Calculated properties

We ran PBE+D3(BJ) on HfSnS4 in P-3m1 and found that its bulk modulus B is 37 GPa.